crystal  case  functional  remark  log10 of the thermal desorption rate constant k_des in s⁻¹ at 200 °C  log10 of the thermal desorption rate constant k_des in s⁻¹ at 300 °C  log10 of the thermal desorption rate constant k_des in s⁻¹ at 400 °C
Si-terminated HfSi(210) slab with SiBr2 adsorbed (bulk axes b < c < a)  -  detailed balance with unit sticking on rev-vdW-DF2  this method missed its lab check on binding energies; some starts fell apart, so it may be short-lived  -13.1  -7.9  -4.3
Pt(CH3)2(cod) adsorbed on Pt(111)  cod: 1,5-cyclooctadiene  detailed balance with unit sticking on optB88-vdW//rev-vdW-DF2  the same calculation in rev-vdW-DF2 missed its lab check on binding energies  -4.1  -0.2  2.6